transition-state theory on ωB97M-V//r2SCAN+rVV10 run on amorphous Si3N4 with 4.3 NH2 and 4.3 NH per 100 Å² of surface, pyridine adsorbed, A = 1.16 nm² per cell (remark: not checked against measurements; one patch of a glass that a learned potential made; the slab has a lower form) finished: Arrhenius parameter E_a of molecular desorption at 250 °C = 0.60 eV, log10 of the rate coefficient for molecular desorption in s⁻¹ at 150 °C = 9.8, log10 of the rate coefficient for molecular desorption in s⁻¹ at 250 °C = 11.2, log10 of the rate coefficient for molecular desorption in s⁻¹ at 350 °C = 12.1, log10 of the rate coefficient for molecular desorption in s⁻¹ at 450 °C = 12.8
transition-state theory on HSE06-D3(BJ)//r2SCAN+rVV10 run on amorphous Al2O3 with 7.2 × 10¹⁴ F atoms/cm², aniline adsorbed, A = 1.11 nm² per cell (remark: not checked against measurements; includes a rearrangement of the surface; one patch of a glass that a learned potential made; the slab has a lower form) finished: Arrhenius parameter E_a of molecular desorption at 250 °C = 1.98 eV, log10 of the rate coefficient for molecular desorption in s⁻¹ at 150 °C = -5.4, log10 of the rate coefficient for molecular desorption in s⁻¹ at 250 °C = -0.8, log10 of the rate coefficient for molecular desorption in s⁻¹ at 350 °C = 2.2, log10 of the rate coefficient for molecular desorption in s⁻¹ at 450 °C = 4.4
transition-state theory on rev-vdW-DF2//r2SCAN+rVV10 run on amorphous SiO2 surface bearing 4.1 OH groups per nm², RuO4 adsorbed on a full inhibitor layer of pivalic acid (bound by tBuCOOH + OH* → C5H9O2* + H2O; 2.8 per nm²), A = 1.45 nm² per cell (remark: not checked against measurements; one patch of a glass that a learned potential made; the slab has a lower form; with estimated vibrations) finished: Arrhenius parameter E_a of molecular desorption at 250 °C = 0.34 eV, log10 of the rate coefficient for molecular desorption in s⁻¹ at 150 °C = 11.3, log10 of the rate coefficient for molecular desorption in s⁻¹ at 250 °C = 12.1, log10 of the rate coefficient for molecular desorption in s⁻¹ at 350 °C = 12.6
transition-state theory on optB88-vdW//r2SCAN+rVV10 run on bare Ru(0001), bis(ethylcyclopentadienyl)ruthenium adsorbed on a full inhibitor layer of butanal (bound by butanal → C4H7O* + ½ H2; 3.8 per nm²), less one molecule per cell,, 1.57 nm² cell (remark: not checked against measurements; the inhibitors move aside, over an unknown barrier; with estimated vibrations) finished: Arrhenius parameter E_a of molecular desorption at 250 °C = 1.08 eV, log10 of the rate coefficient for molecular desorption in s⁻¹ at 150 °C = 5.4, log10 of the rate coefficient for molecular desorption in s⁻¹ at 250 °C = 7.9, log10 of the rate coefficient for molecular desorption in s⁻¹ at 350 °C = 9.5
transition-state theory on r2SCAN+rVV10 run on bare Mo(110), bis(ethylbenzene)molybdenum adsorbed on a full inhibitor layer of aniline (bound by aniline → C6H6N* + ½ H2; 2.6 per nm²), 1.54 nm² cell (remark: not checked against measurements; a structure isn't fully relaxed; with estimated vibrations) finished: Arrhenius parameter E_a of molecular desorption at 250 °C = 0.82 eV, log10(A_des / s⁻¹) for molecular desorption at 250 °C = 18.4, log10 of the rate coefficient for molecular desorption in s⁻¹ at 150 °C = 8.6, log10 of the rate coefficient for molecular desorption in s⁻¹ at 250 °C = 10.5, log10 of the rate coefficient for molecular desorption in s⁻¹ at 350 °C = 11.8
transition-state theory on r2SCAN+rVV10 run on clean (111) surface of copper, HfCl4 adsorbed on a full inhibitor layer of hexafluoroacetylacetone (enol) (bound by Hhfac → C5HO2F6* + ½ H2; 2.7 per nm²), less one molecule per cell,, A = 1.48 nm² per cell (remark: not checked against measurements; with estimated vibrations) finished: Arrhenius parameter E_a of molecular desorption at 250 °C = 1.18 eV, log10(A_des / s⁻¹) for molecular desorption at 250 °C = 16.8, log10 of the rate coefficient for molecular desorption in s⁻¹ at 150 °C = 2.8, log10 of the rate coefficient for molecular desorption in s⁻¹ at 250 °C = 5.5, log10 of the rate coefficient for molecular desorption in s⁻¹ at 350 °C = 7.3
transition-state theory on optB88-vdW//r2SCAN+rVV10 run on clean (110) surface of tungsten, pentakis(dimethylamido)tantalum adsorbed on a full inhibitor layer of (dimethylamino)trimethylsilane (bound by SiMe3(NMe2) → SiC5H14N* + ½ H2; 2.0 per nm²), less one molecule per cell,, A = 1.48 nm² per cell (remark: not checked against measurements; its electronic state is in doubt; with estimated vibrations) finished: Arrhenius parameter E_a of molecular desorption at 250 °C = 1.38 eV, log10 of the rate coefficient for molecular desorption in s⁻¹ at 150 °C = 3.2, log10 of the rate coefficient for molecular desorption in s⁻¹ at 250 °C = 6.4, log10 of the rate coefficient for molecular desorption in s⁻¹ at 350 °C = 8.5
transition-state theory on ωB97M-V//r2SCAN+rVV10 run on amorphous HfO2 surface bearing 6.7 OH groups per nm², tricarbonyl(trimethylenemethane)ruthenium adsorbed, A = 1.19 nm² per cell (remark: not checked against measurements; one patch of a glass that a learned potential made) finished: Arrhenius parameter E_a of molecular desorption at 250 °C = 0.82 eV, log10 of the rate coefficient for molecular desorption in s⁻¹ at 150 °C = 7.2, log10 of the rate coefficient for molecular desorption in s⁻¹ at 250 °C = 9.1, log10 of the rate coefficient for molecular desorption in s⁻¹ at 350 °C = 10.3, log10 of the rate coefficient for molecular desorption in s⁻¹ at 450 °C = 11.2
transition-state theory on rev-vdW-DF2//r2SCAN+rVV10 run on amorphous WO3 with 4.1 OH per nm² (a model of tungsten's native oxide), bis(cyclopentadienyl)dimethylhafnium adsorbed, 1.46 nm² cell (remark: not checked against measurements; one patch of a glass that a learned potential made) finished: Arrhenius parameter E_a of molecular desorption at 250 °C = 0.71 eV, log10 of the rate coefficient for molecular desorption in s⁻¹ at 150 °C = 9.3, log10 of the rate coefficient for molecular desorption in s⁻¹ at 250 °C = 10.9, log10 of the rate coefficient for molecular desorption in s⁻¹ at 350 °C = 12.0, log10 of the rate coefficient for molecular desorption in s⁻¹ at 450 °C = 12.8
transition-state theory on optB88-vdW//r2SCAN+rVV10 run on bare TiN(100), 1-hexyne adsorbed, 1.16 nm² cell (remark: not checked against measurements) finished: Arrhenius parameter E_a of molecular desorption at 250 °C = 0.97 eV, log10 of the rate coefficient for molecular desorption in s⁻¹ at 150 °C = 7.4, log10 of the rate coefficient for molecular desorption in s⁻¹ at 250 °C = 9.6, log10 of the rate coefficient for molecular desorption in s⁻¹ at 350 °C = 11.1, log10 of the rate coefficient for molecular desorption in s⁻¹ at 450 °C = 12.2